First-principles data

crystal  case  method  remark  reorganization energy in charge state 0, from the optimized geometry of charge state -1 [eV]  Huang-Rhys parameter for charge state 0, from the relaxed geometry of charge state -1  ħω_eff, charge state q = 0, along the 0/-1 configuration coordinate [meV]  reorganization energy in charge state -1, from the optimized geometry of charge state 0 [eV]  Huang-Rhys parameter for charge state -1, from the relaxed geometry of charge state 0  ħω_eff, charge state q = -1, along the 0/-1 configuration coordinate [meV]
Si  complex formed by a gold substitutional and an antimony substitutional, spin state with total moment 2 μB for defect charge 0 and 1 μB for defect charge -1  HISS  the spin is unsure; such values missed their lab check  0.18  12  15  0.16  12  14